GaAsS4 (No. 82), at 3 GPa / r²SCAN / lattice constant a 5.294 Å / lattice constant c 9.286 Å / density 3.482 g/cm³ / mean distance to the nearest neighbour 2.188 Å / shortest distance from As to its first shell of neighbours 2.172 Å / longest distance from As to its first shell of neighbours 2.172 Å
Cd3ZnSTe3 (No. 160), (11-20) biaxial strain, ε = -1.5% / HSE06 / lattice constant a 4.408 Å / lattice constant c 43.07 Å / density 5.542 g/cm³ / mean distance to the nearest neighbour 2.647 Å / shortest distance from S to its first shell of neighbours 2.526 Å / longest distance from S to its first shell of neighbours 2.651 Å
ordered Mg0.5Zn0.5Se (No. 115) / r²SCAN / lattice constant a 4.094 Å / lattice constant c 5.828 Å / density 4.209 g/cm³ / mean distance to the nearest neighbour 2.493 Å / shortest distance from Zn to another atom 2.472 Å
La-Pd-Sn compound LaPd2Sn (No. 166) / r²SCAN / lattice constant a 4.649 Å / lattice constant c 14.43 Å / density 8.681 g/cm³ / mean distance to the nearest neighbour 2.817 Å
CaSbO2Cl (No. 11) / r²SCAN / lattice constant a 6.452 Å / lattice constant b 4.022 Å / lattice constant c 7.620 Å / density 3.984 g/cm³ / mean distance to the nearest neighbour 2.221 Å / β of the conventional cell 104.8 °
MgCd2SeSTe (Cm), +1% biaxial strain in the (001) plane / HSE06 / lattice constant a 14.51 Å / lattice constant b 4.392 Å / lattice constant c 6.065 Å / density 4.632 g/cm³ / mean distance to the nearest neighbour 2.573 Å / shortest distance from Mg to its first shell of neighbours 2.457 Å
ordered Sn0.4Si0.6 (No. 12) / r²SCAN / lattice constant a 21.40 Å / lattice constant b 4.165 Å / lattice constant c 5.911 Å / density 4.213 g/cm³ / mean distance to the nearest neighbour 2.457 Å / β of the conventional cell 105.7 °
Y2Se3 (C2/m), -3% biaxial strain in the (001) plane / HSE06 / lattice constant a 6.883 Å / lattice constant b 11.90 Å / lattice constant c 7.153 Å / density 4.959 g/cm³ / mean distance to the nearest neighbour 2.825 Å / shortest distance from Y to its first shell of neighbours 2.821 Å [measured: unstrained Y2Se3 (Fddd): density 5.13 g/cm³]
tungstenite (tungsten disulfide) (No. 194), (0001) biaxial strain, ε = +1.5% / r²SCAN+D3(BJ) / lattice constant a 3.216 Å / lattice constant c 12.33 Å / density 7.455 g/cm³ / mean distance to the nearest neighbour 2.416 Å / shortest distance from S to its first shell of neighbours 2.416 Å / longest distance from S to its first shell of neighbours 2.416 Å [measured: unstrained WS2 (hexagonal, P63/mmc): density 7.5 g/cm³ (298 K); unstrained WS2 (tungstenite, P63/mmc): a = 3.154, c = 12.362 Å]
Li2TlAsI6 (No. 148), uniaxially strained by +2% along [0001] / r²SCAN / lattice constant a 7.341 Å / lattice constant c 24.78 Å / density 4.542 g/cm³ / mean distance to the nearest neighbour 2.966 Å / shortest distance from As to its first shell of neighbours 2.886 Å / longest distance from As to its first shell of neighbours 2.886 Å
Ca-Rh-Sn compound CaRhSn (No. 129) / r²SCAN / lattice constant a 4.445 Å / lattice constant c 7.050 Å / density 6.240 g/cm³ / mean distance to the nearest neighbour 2.818 Å / mean distance from Ca to its 8 nearest neighbours 3.165 Å
Sr-Cd-Al compound SrCdAl4 (No. 65) / PBEsol / lattice constant a 4.682 Å / lattice constant b 7.983 Å / lattice constant c 7.013 Å / density 3.902 g/cm³ / mean distance to the nearest neighbour 2.845 Å / mean distance from Cd to its 12 nearest neighbours 3.054 Å